DFT results

triclinic Ga2Te2ClBr (P-1, no. 2), P-1 order with 100% unlike pairs
functional: rVV10
volume: 32.1 Å³ per atom

triclinic C10H10Cl2HgN6O2 (P-1, no. 2), at 6 GPa
functional: HSE06+D3(BJ)
calculated energy gap: 3.00 eV

cubic ZrTl6 (Fm-3m, no. 225)
functional: OFR2
E_f: 0.07 eV/atom

orthorhombic Cu3VSe4 (Pmn2_1, no. 31)
functional: r2SCAN
density: 5.558 g cm⁻³
mean nearest-neighbour distance: 2.344 Å
a-axis lattice constant: 7.703 Å
unit cell dimension b: 6.682 Å
c-axis lattice parameter: 6.471 Å
minimum pair distance r_min around Cu sites: 2.392 Å

tetragonal MgSn5O6 (P4mm, no. 99)
functional: LDA
calculated energy gap: 0.67 eV

InB4NP4 (R3m)
functional: GFN1-xTB (tight binding)
calculated energy gap: 0.00 eV

Ga3Al3As2Sb4 (P3m1), -2.4% biaxial strain in the (10-10) plane, other dimensions held
functional: PBEsol
total energy per atom referenced to zero strain: 14.40 meV per atom
avg. in-plane stress (+ = tension): -3.666 GPa

triclinic C10H6S2 (P-1, no. 2), at 1 GPa
functional: rVV10
calculated energy gap: 2.20 eV

trigonal Au5Ag4Bi (P3m1, no. 156)
functional: PBEsol
E_f: 0.15 eV/atom

rhombohedral KAgC2N2 (R-3m, no. 166), -3% uniaxial strain along [1-100], other dimensions held
functional: DD-RSH-CAM
calculated energy gap: 6.96 eV

tetragonal Nb2Co3Al3 (P4mm, no. 99), +0.75% uniaxial strain along [110]
functional: PET-MAD-S 1.6 (machine-learned potential)
total energy per atom referenced to zero strain: 0.685 meV per atom
stress along the uniaxial loading direction (positive for tension): 2.099 GPa

orthorhombic Y3Ni4Si4 (Immm, no. 71)
functional: r²SCAN+rVV10
density of states within about 0.4 eV of the Fermi energy: 0.547 states/eV per atom